Simulation summary

Sr3TaAs3O in Pnma, No. 62 by DFT-HSE06 → net spin moment 0.00 μB/atom
Er7Ni2Te2 in Imm2, No. 44 by Meep, on r2SCAN+rVV10 → extinction ratio of the wire grid at 248 nm 29.3 dB, wire-grid polarizer transmittance at 248 nm 44 %
VRh4Pt4 in I4/mmm, No. 139 by DFT-r2SCAN → volume 14.3 Å³/atom
AgTa3O8 in Ibam, No. 72 by DFT-r2SCAN → κL along the highest-κ direction at 300 K (r2SCAN, BTE) 3.67 W/m-K
Ni4SnAs3 in Imm2, No. 44 by DFT-r2SCAN → compression modulus 143 GPa
Ag2BeSnS4 in I-4, No. 82 by DFT-HSE06 → hole Fermi surface complexity factor (HSE06) 2.0, smallest principal hole effective mass (HSE06) 1.04 m_e, mh* in the heaviest direction (HSE06) 1.25 m_e, minimum vertical separation between the two highest valence bands near the VBM (HSE06) 0.17 eV, assured valence-band Fermi surface complexity factor Nv*K* from HSE06 1.6, assured HSE06 hole DOS effective mass 1.49 m_e
Tl2Re3S6 in C2/c, No. 15 by r2SCAN+rVV10 → net spin moment 0.00 μB/atom
GdAlO3 perovskite in Pnma by DFT-r2SCAN → maximum local moment m_max 6.87 Bohr magnetons, magnetic polarization J 0.00 T, ferromagnetic stabilization energy relative to the lowest competing magnetic order -2 meV per magnetic atom [experiment: ordered moment = 6.1 μB (for Gd, below 0.83 of the Néel temperature, neutron diffraction)]
MgZr(BO3)2 in R-3, No. 148, temperature: 300 by DFT-HSE06 → lattice thermal cond. κ_latt ∥ c (T = 300 K, HSE06, Boltzmann eq.) 7.03 W/m-K
InSbSe in C2/m, No. 12 by r2SCAN+rVV10 → formation enthalpy -0.31 eV/atom
Ag2CuSbTe4 in I-42m, No. 121, (101) facet by r2SCAN+rVV10 → surface energy 0.33 J/m2
Heusler ErCu2In, (100) facet by DFT-r2SCAN → surface energy 1.42 J/m2